hexagonal GaB5N3P3 (space group P-6m2) by r²SCAN+rVV10 => theoretical smallest direct gap 0.780 eV
monoclinic WTi2SnS8 (space group C2/m), uniaxially strained by -1% along [001] by GGA-PBE => maximum distance from Ti to its first-shell neighbors 2.460 Å, average transverse strain 0.196 %